FeCo2Ni in #123 | r2SCAN-L | magnetic moment: 1.63 μB/atom
Gd2YMn4Sn4 in #71 | MS0 (remark: not the ground state) | magnetic moment: 2.66 μB/atom
CoC4N2H4F2 in #65 | rVV10 (remark: not the ground state) | magnetic moment: 0.23 μB/atom
Li3NpS4 in Fmmm | LDA | magnetic moment: 0.25 μB/atom
TiCoNiAl in #216 | MVS (remark: doubtful) | magnetic moment: 0.48 μB/atom
Nb3WCo2Ge3 in #38 | HLE17 | magnetic moment: 0.15 μB/atom
Co2NiIr2Al5 in #1, Cm order | HSE06 | magnetic moment: 0.23 μB/atom
MnCo2Se4 in C2/m | r2SCAN | magnetic moment: 0.71 μB/atom
Co2Pt2Rh3 in R3m | r2SCAN | magnetic moment: 0.78 μB/atom
ZnPt4Ni2Pd2 in Imm2, on the lattice of MgPt4Ni2Pd2 | r2SCAN+rVV10 | magnetic moment: 0.32 μB/atom
Mg2TiPN4 in #42 | optB86b-vdW | magnetic moment: 0.00 μB/atom
UNiP2 in #129, +1% biaxial strain in the (001) plane | r2SCAN | magnetic moment: 0.35 μB/atom
Mn2FePtPd2 in #99, on the lattice of Mn2FePtNi2 | r2SCAN | magnetic moment: 2.07 μB/atom
Li4Co7O16 in #4 | vdW-DF2 | magnetic moment: 0.41 μB/atom
TiCo in #123, on the lattice of TiIr | r2SCAN | magnetic moment: 0.41 μB/atom
Mn2CoInN in #123 | r2SCAN | magnetic moment: 1.40 μB/atom
Cr5Co3 in Cmmm | PBEsol | magnetic moment: 0.18 μB/atom
NbCr2Se5S in Cm, +1% uniaxial strain along [010] | TM | magnetic moment: 0.57 μB/atom
MnFe2PdNi2 in #47 | PBEsol (remark: not the ground state) | magnetic moment: 1.52 μB/atom
Ni2CuSn in P4/mmm, on the lattice of Pd2CuSn | r2SCAN | magnetic moment: 0.00 μB/atom
RbRuO3 in #14 | PBEsol (remark: not the ground state; doubtful) | magnetic moment: 0.05 μB/atom
MnFe6 in #12, +3% uniaxial strain along [010] | r2SCAN (remark: not the ground state; doubtful: it relaxed to a cell whose proportions differ from the given one's by over 8%) | magnetic moment: 2.91 μB/atom
CuMnO2 in R-3m | SCAN | magnetic moment: 1.00 μB/atom
BaMn2NP in #63 | HSE06 (remark: not the ground state; doubtful: the result may owe much to the strain of another method's geometry) | magnetic moment: 1.26 μB/atom